Computed values

Compound; Case; Functional; Remark; Result
non-crystalline InGaZnO₄; "O atom (bonded to 1 In, 1 Ga and 1 Zn; 2.62 Å from the defect) at an O vacancy with one H 4.1 Å away (charge -1; as H on metal; the missing O was bonded to 2 Ga and 1 Zn; the metals nearest to the vacant site are In at 2.0 Å, In at 2.1 Å, In at 2.4 Å, Ga at 2.8 Å and Ga at 3.5 Å)"; HSE06 on r2SCAN geometries; "such values missed their lab check; a learned potential made the glass; it may ionize in a larger cell; metals trap two of the electrons, and in HSE06 such forms are almost never as stable as charge +1"; ¹⁷O C_Q 6.35 MHz
non-crystalline Ga₂O₃; "O atom (bonded to 3 Ga; 2.58 Å from the defect) at an O vacancy (charge 0; the missing O was bonded to 3 Ga; nearest metals Ga at 1.4 Å, Ga at 1.7 Å, Ga at 2.3 Å, Ga at 3.0 Å and Ga at 3.6 Å)"; DFT (r2SCAN); "such values missed their lab check; a learned potential made the glass"; "¹⁷O C_Q 5.82 MHz; EFG tensor asymmetry 0.21"